DFT results

| compound | space group | theory | result |
|---|---|---|---|
| NbSe<sub>4</sub> | No. 2 | r2SCAN+rVV10 | G 13 GPa; Young's modulus 32 GPa |
| TiNb<sub>2</sub>O<sub>6</sub> | No. 150 | HSE06 | calculated direct band gap 0.36 eV |